Si–Sn bond cleavage in SiF3-SnH3 (a cluster model of SiGeSn) by OH⁻ in aqueous solution (3 further explicit waters, etchant at 1 mol/L, associative path) was studied in ωB97M-V/SMD//B3LYP-D4 (remark: this method missed its lab check), where its electronic energy of the reactant complex relative to the separated reactants equals -20.5 kJ/mol, its electronic energy of the first intermediate relative to the separated reactants (adduct) equals -145.3 kJ/mol, its electronic energy of the second transition state relative to the separated reactants (Si-Sn breaks) equals -115.8 kJ/mol, its electronic energy of the second intermediate relative to the separated reactants (with the bond broken and a new group on the center) equals -136.9 kJ/mol, its electronic energy of the third transition state relative to the separated reactants (Si-O forms) equals -127.3 kJ/mol and its electronic energy of the third intermediate relative to the separated reactants (with the bond broken and a new group on the center) equals -153.6 kJ/mol. Si-C bond breaking in the SiF3-CH2SiH3 model cluster for SiC or SiCO (etch species: HF2⁻, solvent: water) (3 further explicit waters, etchant at 1 mol/L, associative path) was studied in ωB97M-V/SMD//B3LYP-D4 (remark: this method missed its lab check), where its electronic energy of the reactant complex relative to the separated reactants equals -26.3 kJ/mol, its electronic energy of the first transition state relative to the separated reactants (Si-F forms) equals -28.4 kJ/mol, its electronic energy of the first intermediate relative to the separated reactants (adduct) equals -67.3 kJ/mol, its electronic energy of the second transition state relative to the separated reactants (Si-F forms and H transfer) equals -43.7 kJ/mol, its electronic energy of the second intermediate relative to the separated reactants (adduct) equals -61.2 kJ/mol and its electronic energy of the third transition state relative to the separated reactants (Si-C breaks and 3 H transfers) equals 39.5 kJ/mol. the aqueous cleavage of the Si-O bond of Si(CH3)3-OSi(OH)3 (a cluster model of a silylated oxide or low-k film) by F⁻ (3 further explicit waters, etchant at 1 mol/L, associative path) was studied in ωB97M-V/SMD//B3LYP-D4 (remark: this method missed its lab check), where its electronic energy of the reactant complex relative to the separated reactants equals -67.3 kJ/mol, its electronic energy of the first transition state relative to the separated reactants (Si-F forms) equals 1.7 kJ/mol, its electronic energy of the intermediate relative to the separated reactants (adduct) equals -4.1 kJ/mol, its electronic energy of the second transition state relative to the separated reactants (Si-O breaks) equals -0.3 kJ/mol and its electronic energy of the product complex relative to the separated reactants equals -18.4 kJ/mol. Within ωB97M-V/SMD//B3LYP-D4, cleavage of the Ta–O bond by the oxygen atom of NH2OH in a TaO(OH)2-OTaO(OH)2 cluster representing Ta2O5 in water (3 further explicit waters, etchant at 1 mol/L, a path on which the metal first binds the new group) (remark: this method missed its lab check; includes the metal's uptake of water; the metal may hold too few waters; forms with a further bridge, which can be much lower, were left out) is found to have an electronic energy of the reactant complex relative to the separated reactants of -122.6 kJ/mol, an electronic energy of the first transition state relative to the separated reactants (Ta-O forms and H transfer) of -119.8 kJ/mol, an electronic energy of the first intermediate relative to the separated reactants (with the bond whole and a new group other than water on the metal) of -162.1 kJ/mol, an electronic energy of the second transition state relative to the separated reactants (H transfer) of -126.6 kJ/mol, an electronic energy of the second intermediate relative to the separated reactants (with the bond whole and a new group other than water on the metal) of -146.7 kJ/mol and an electronic energy of the third transition state relative to the separated reactants (Ta-O breaks) of -104.4 kJ/mol. the aqueous cleavage of the Si-H bond of Si(OSiH3)(SiH3)(OH)-H (a cluster model of silicon with oxygen) by HF2⁻ (3 further explicit waters, etchant at 1 mol/L, associative path) was studied in ωB97M-V/SMD//B3LYP-D4 (remark: this method missed its lab check), where its electronic energy of the reactant complex relative to the separated reactants equals -36.6 kJ/mol, its electronic energy of the first transition state relative to the separated reactants (Si-F forms) equals -23.8 kJ/mol, its electronic energy of the intermediate relative to the separated reactants (adduct) equals -46.4 kJ/mol, its electronic energy of the second transition state relative to the separated reactants (Si-H breaks and H transfer) equals -15.9 kJ/mol and its electronic energy of the product complex relative to the separated reactants equals -116.8 kJ/mol. the aqueous-phase hydrolysis of the Si-C linkage by H3O⁺ in the Si(OH)F2-CH3 cluster representing a low-κ organosilicate dielectric (3 further explicit waters, etchant at 1 mol/L, associative path) was studied in ωB97M-V/SMD//B3LYP-D4 (remark: this method missed its lab check; probably too high, as the hydronium must stay beside the bond), where its electronic energy of the reactant complex relative to the separated reactants equals -28.4 kJ/mol, its electronic energy of the first transition state relative to the separated reactants (Si-O forms and H transfer) equals 6.3 kJ/mol, its electronic energy of the intermediate relative to the separated reactants (adduct) equals 3.5 kJ/mol, its electronic energy of the second transition state relative to the separated reactants (Si-C breaks and 3 H transfers) equals 138.6 kJ/mol and its electronic energy of the product complex relative to the separated reactants equals -94.2 kJ/mol. Within ωB97M-V/SMD//B3LYP-D4, HF2⁻-induced Si–C bond scission in SiF3–CH3 (low-k OSG cluster model) in aqueous solution (4 further explicit waters, etchant at 1 mol/L, associative path) (remark: this method missed its lab check) is found to have an electronic energy of the reactant complex relative to the separated reactants of -17.8 kJ/mol, an electronic energy of the first transition state relative to the separated reactants (Si-F forms) of -19.4 kJ/mol, an electronic energy of the first intermediate relative to the separated reactants (adduct) of -57.5 kJ/mol, an electronic energy of the second transition state relative to the separated reactants (Si-F forms and H transfer) of -30.8 kJ/mol, an electronic energy of the second intermediate relative to the separated reactants (adduct) of -44.8 kJ/mol and an electronic energy of the third transition state relative to the separated reactants (Si-C breaks and 3 H transfers) of 46.5 kJ/mol. Within ωB97M-V/SMD//B3LYP-D4, the aqueous cleavage of the Hf-O bond of Hf(OH)3-OTi(OH)3 (a cluster model of doped or mixed HfO2) by acid hydrolysis with H3O⁺ (3 further explicit waters, etchant at 1 mol/L, hydrolysis) (remark: this method missed its lab check; includes the metal's uptake of water; the metal may hold too few waters; forms with a further bridge, which can be much lower, were left out) is found to have an electronic energy of the reactant complex relative to the separated reactants of -154.6 kJ/mol, an electronic energy of the transition state relative to the separated reactants (Hf-O breaks) of -83.9 kJ/mol and an electronic energy of the product complex relative to the separated reactants of -116.8 kJ/mol. Within ωB97M-V/SMD//B3LYP-D4, Si–H bond scission by HF2⁻(aq) in the SiGe model cluster Si(GeH3)(SiH3)(OH)–H (3 further explicit waters, etchant at 1 mol/L, associative path) (remark: this method missed its lab check) is found to have an electronic energy of the reactant complex relative to the separated reactants of -35.9 kJ/mol, an electronic energy of the first transition state relative to the separated reactants (Si-F forms) of -17.3 kJ/mol, an electronic energy of the intermediate relative to the separated reactants (adduct) of -27.9 kJ/mol, an electronic energy of the second transition state relative to the separated reactants (Si-H breaks and H transfer) of -1.5 kJ/mol and an electronic energy of the product complex relative to the separated reactants of -101.0 kJ/mol. the aqueous oxidation of the Ge-H bond of GeH(GeH3)2-H (a cluster model of germanium) by H2O2 with F⁻ (3 further explicit waters, etchant at 1 mol/L, its parts already together, one-step oxidation) was studied in ωB97M-V/SMD//B3LYP-D4 (remark: this method missed its lab check), where its electronic energy of the reactant complex relative to the separated reactants equals -24.9 kJ/mol and its electronic energy of the product complex relative to the separated reactants equals -392.3 kJ/mol. Within ωB97M-V/SMD//B3LYP-D4, the aqueous cleavage of the Si-Si bond of SiH2(SiH3)-SiH3 (a cluster model of silicon) by NH3 (3 further explicit waters, etchant at 1 mol/L, direct path with no adduct) (remark: this method missed its lab check) is found to have an electronic energy of the reactant complex relative to the separated reactants of -20.5 kJ/mol, an electronic energy of the first transition state relative to the separated reactants (Si-N forms and Si-Si breaks) of 80.6 kJ/mol, an electronic energy of the intermediate relative to the separated reactants (with the bond broken and a new group on the center) of 77.7 kJ/mol, an electronic energy of the second transition state relative to the separated reactants (2 H transfers) of 102.9 kJ/mol and an electronic energy of the product complex relative to the separated reactants of -78.3 kJ/mol. HF2⁻-induced Si–C bond scission in Si(OSiH3)2(OH)–CH3 (low-k OSG cluster model) in aqueous solution (3 further explicit waters, etchant at 1 mol/L, associative path) was studied in ωB97M-V/SMD//B3LYP-D4 (remark: this method missed its lab check), where its electronic energy of the reactant complex relative to the separated reactants equals -42.6 kJ/mol, its electronic energy of the first transition state relative to the separated reactants (Si-F forms and H transfer) equals 19.6 kJ/mol, its electronic energy of the intermediate relative to the separated reactants (adduct) equals -25.1 kJ/mol, its electronic energy of the second transition state relative to the separated reactants (Si-C breaks and H transfer) equals 100.7 kJ/mol and its electronic energy of the product complex relative to the separated reactants equals -133.0 kJ/mol. Within ωB97M-V/SMD//B3LYP-D4, the reaction Si(OH)3-OSi(OH)3 + HO2⁻ (aq, Si-O cleavage, anion O-O bond kept, SiO2 cluster model) (3 further explicit waters, etchant at 1 mol/L, associative path) (remark: this method missed its lab check) is found to have an electronic energy of the reactant complex relative to the separated reactants of -102.8 kJ/mol, an electronic energy of the first transition state relative to the separated reactants (Si-O forms and H transfer) of -60.2 kJ/mol, an electronic energy of the intermediate relative to the separated reactants (adduct) of -94.6 kJ/mol, an electronic energy of the second transition state relative to the separated reactants (Si-O breaks) of -48.5 kJ/mol and an electronic energy of the product complex relative to the separated reactants of -72.1 kJ/mol. Within ωB97M-V/SMD//B3LYP-D4, HF-mediated Si–N bond cleavage in the Si(NH2)(OH)2-NHSiH3 cluster model of SiN_x in water (3 further explicit waters, etchant at 1 mol/L, associative path) (remark: this method missed its lab check) is found to have an electronic energy of the reactant complex relative to the separated reactants of -68.8 kJ/mol, an electronic energy of the first transition state relative to the separated reactants (Si-F forms) of -55.2 kJ/mol, an electronic energy of the first intermediate relative to the separated reactants (adduct) of -117.2 kJ/mol, an electronic energy of the second transition state relative to the separated reactants (H transfer) of -53.8 kJ/mol, an electronic energy of the second intermediate relative to the separated reactants (adduct) of -61.7 kJ/mol and an electronic energy of the third transition state relative to the separated reactants (2 H transfers) of -53.2 kJ/mol. Within ωB97M-V/SMD//B3LYP-D4, the Si-O bond-breaking step in the hydrolysis of Zr silicate by liquid water (cluster model Si(OH)3-OZr(OH)3) (3 further explicit waters, in pure water, associative path) (remark: this method missed its lab check; includes the metal's uptake of water; the metal may hold too few waters; forms with a further bridge, which can be much lower, were left out) is found to have an electronic energy of the reactant complex relative to the separated reactants of -109.6 kJ/mol, an electronic energy of the first transition state relative to the separated reactants (Si-O forms and H transfer) of -37.2 kJ/mol, an electronic energy of the intermediate relative to the separated reactants (adduct) of -71.3 kJ/mol, an electronic energy of the second transition state relative to the separated reactants (Si-O breaks) of -58.5 kJ/mol and an electronic energy of the product complex relative to the separated reactants of -80.8 kJ/mol. Within ωB97M-V/SMD//B3LYP-D4, OH⁻-induced aluminum–nitrogen bond scission in [Al(OH)3–NH2]⁻(aq) (a molecular model of AlN under basic conditions) (3 further explicit waters, etchant at 1 mol/L, hydrolysis) (remark: this method missed its lab check; continuum solvation is poor at so high a charge; includes the metal's uptake of water; the metal may hold too few waters) is found to have an electronic energy of the reactant complex relative to the separated reactants of -91.7 kJ/mol, an electronic energy of the transition state relative to the separated reactants (Al-N breaks) of -81.2 kJ/mol and an electronic energy of the product complex relative to the separated reactants of -99.2 kJ/mol. the aqueous cleavage of the Si-N bond of Si(NH2)3-NH2 (a cluster model of silicon nitride) by HCl (3 further explicit waters, etchant at 1 mol/L, its parts already together, direct path with no adduct) was studied in ωB97M-V/SMD//B3LYP-D4 (remark: this method missed its lab check), where its electronic energy of the reactant complex relative to the separated reactants equals -95.9 kJ/mol, its electronic energy of the transition state relative to the separated reactants (Si-Cl forms and Si-N breaks) equals -40.6 kJ/mol and its electronic energy of the product complex relative to the separated reactants equals -118.1 kJ/mol. the aqueous cleavage of the Si-O bond of SiH3-OSiH3 (a cluster model of hydrogen silsesquioxane) by HF (3 further explicit waters, etchant at 1 mol/L, associative path) was studied in ωB97M-V/SMD//B3LYP-D4 (remark: this method missed its lab check), where its electronic energy of the reactant complex relative to the separated reactants equals -12.8 kJ/mol, its electronic energy of the first transition state relative to the separated reactants (Si-F forms and 2 H transfers) equals -1.6 kJ/mol, its electronic energy of the first intermediate relative to the separated reactants (adduct) equals -6.0 kJ/mol, its electronic energy of the second transition state relative to the separated reactants (2 H transfers) equals -4.1 kJ/mol, its electronic energy of the second intermediate relative to the separated reactants (adduct) equals -26.3 kJ/mol and its electronic energy of the product complex relative to the separated reactants equals -30.0 kJ/mol. the cleavage of the Ge–O bond by HCl in water for the GeCl(OH)2-OGeH3 cluster model of GeO2 (3 further explicit waters, etchant at 1 mol/L, its parts already together, associative path) was studied in ωB97M-V/SMD//B3LYP-D4 (remark: this method missed its lab check), where its electronic energy of the reactant complex relative to the separated reactants equals -54.0 kJ/mol, its electronic energy of the first transition state relative to the separated reactants (Ge-Cl forms) equals -33.1 kJ/mol, its electronic energy of the first intermediate relative to the separated reactants (adduct) equals -41.7 kJ/mol, its electronic energy of the second transition state relative to the separated reactants (H transfer) equals -35.2 kJ/mol, its electronic energy of the second intermediate relative to the separated reactants (adduct) equals -45.0 kJ/mol and its electronic energy of the third transition state relative to the separated reactants (Ge-O breaks) equals -30.9 kJ/mol. Si–O bond scission by the HF2⁻ ion in water for the SiH(OSiH3)2–OSiH3 cluster model of hydrogen silsesquioxane (HSQ) (3 further explicit waters, etchant at 1 mol/L) was studied in ωB97M-V/SMD//B3LYP-D4 (remark: this method missed its lab check), where its electronic energy of the reactant complex relative to the separated reactants equals -26.3 kJ/mol and its electronic energy of the product complex relative to the separated reactants equals -69.3 kJ/mol. Within ωB97M-V/SMD//B3LYP-D4, Si-O bond breaking by HF (aqueous, SiO_xN_y cluster model Si(NH2)3-OSiH3) (3 further explicit waters, etchant at 1 mol/L, associative path) (remark: this method missed its lab check) is found to have an electronic energy of the reactant complex relative to the separated reactants of -52.9 kJ/mol, an electronic energy of the first transition state relative to the separated reactants (Si-O forms and H transfer) of -44.4 kJ/mol, an electronic energy of the first intermediate relative to the separated reactants (adduct) of -72.6 kJ/mol, an electronic energy of the second transition state relative to the separated reactants (2 H transfers) of -66.9 kJ/mol, an electronic energy of the second intermediate relative to the separated reactants (adduct) of -134.7 kJ/mol and an electronic energy of the third transition state relative to the separated reactants (Si-F forms) of -89.8 kJ/mol. aqueous-phase oxidation by the HO2⁻ anion of the Si–H bond in SiGe modeled as a Si(GeH3)3–H cluster (3 further explicit waters, etchant at 1 mol/L, multistep oxidation) was studied in ωB97M-V/SMD//B3LYP-D4 (remark: this method missed its lab check), where its electronic energy of the reactant complex relative to the separated reactants equals -28.5 kJ/mol, its electronic energy of the first transition state relative to the separated reactants (Si-O forms) equals -25.2 kJ/mol, its electronic energy of the intermediate relative to the separated reactants (adduct) equals -37.9 kJ/mol and its electronic energy of the product complex relative to the separated reactants equals -468.8 kJ/mol. the cleavage of the Si–O bond by H2SO4 in water for the Si(OH)F2-OSiH3 cluster model of SiO2 (3 further explicit waters, etchant at 1 mol/L, its parts already together, associative path) was studied in ωB97M-V/SMD//B3LYP-D4 (remark: this method missed its lab check), where its electronic energy of the reactant complex relative to the separated reactants equals -45.8 kJ/mol, its electronic energy of the first transition state relative to the separated reactants (Si-O forms) equals -32.9 kJ/mol, its electronic energy of the first intermediate relative to the separated reactants (adduct) equals -38.3 kJ/mol, its electronic energy of the second transition state relative to the separated reactants (H transfer) equals 3.6 kJ/mol, its electronic energy of the second intermediate relative to the separated reactants (adduct) equals -8.9 kJ/mol and its electronic energy of the third transition state relative to the separated reactants (Si-O breaks) equals -0.5 kJ/mol. the cleavage of the Al-O bond in Al(OH)2(H2O)-OSi(OH)3 (a model cluster for Al silicate) by aqueous HF (3 further explicit waters, etchant at 1 mol/L, a path on which the metal first binds the new group) was studied in ωB97M-V/SMD//B3LYP-D4 (remark: this method missed its lab check; includes the metal's uptake of water; the metal may hold too few waters; forms with a further bridge, which can be much lower, were left out), where its electronic energy of the reactant complex relative to the separated reactants equals -79.5 kJ/mol, its electronic energy of the first transition state relative to the separated reactants (Al-F forms and H transfer) equals -59.3 kJ/mol, its electronic energy of the first intermediate relative to the separated reactants (with the bond whole and a new group other than water on the metal) equals -120.0 kJ/mol, its electronic energy of the second transition state relative to the separated reactants (H transfer) equals -82.2 kJ/mol, its electronic energy of the second intermediate relative to the separated reactants (with the bond whole and a new group other than water on the metal) equals -94.4 kJ/mol and its electronic energy of the third transition state relative to the separated reactants (Al-O breaks) equals -79.3 kJ/mol.